Computed values

## Ni1 Pd1 Zn2 (Pmmm), Au dopant on a Pd site, 1 in every 8 substituted
r²SCAN results
density of electronic states g(E) within roughly 0.4 eV on either side of the Fermi level: 0.307 states/eV per atom

## α-ThSi2-type lanthanum disilicide (I4_1/amd), neutral Si self-interstitial, periodic cell with 30 atoms
r²SCAN results
density of electronic states g(E) within roughly 0.4 eV on either side of the Fermi level: 0.429 states/eV per atom

## B1 Ge2 P1 Ru8 (I4mm)
r²SCAN results
density of electronic states g(E) within roughly 0.4 eV on either side of the Fermi level: 0.832 states/eV per atom

## C2 Nb1 Ti1 (P4/mmm)
GGA-PBE results
density of electronic states g(E) within roughly 0.4 eV on either side of the Fermi level: 0.301 states/eV per atom

## C1 Si5 (I-4m2), neutral Cu at an interstitial site, periodic cell with 30 atoms
GGA-PBEsol results
density of electronic states g(E) within roughly 0.4 eV on either side of the Fermi level: 0.160 states/eV per atom

## MoNbS2Se2 (P-6m2), neutral Mo vacancy, 24-atom cell
vdW-DF-cx results
density of electronic states g(E) within roughly 0.4 eV on either side of the Fermi level: 0.784 states/eV per atom

## ordered Ta0.25Nb0.75Se2 (P3m1), neutral Se vacancy defect (site 2 of 8), periodic cell with 36 atoms
PBE+D3(BJ) results
remark: doubtful
density of electronic states g(E) within roughly 0.4 eV on either side of the Fermi level: 0.665 states/eV per atom

## Mo3 Re1 S8 (Imm2)
GFN1-xTB (tight binding) results
remark: doubtful: it relaxed to a cell whose proportions differ from the given one's by over 8%
density of electronic states g(E) within roughly 0.4 eV on either side of the Fermi level: 0.229 states/eV per atom

## Ge1 Ni2 Si1 Ti2 (Pmn2_1)
LDA results
density of electronic states g(E) within roughly 0.4 eV on either side of the Fermi level: 0.520 states/eV per atom

## O8 Pb1 Ru3 (Cmmm)
optB88-vdW results
density of electronic states g(E) within roughly 0.4 eV on either side of the Fermi level: 0.619 states/eV per atom

## Ga1 Ni6 Si1 (P4/mmm)
revTPSS results
remark: doubtful
density of electronic states g(E) within roughly 0.4 eV on either side of the Fermi level: 0.725 states/eV per atom

## ordered W0.75Mo0.25Si2 (P2/m)
AM05 results
density of electronic states g(E) within roughly 0.4 eV on either side of the Fermi level: 0.131 states/eV per atom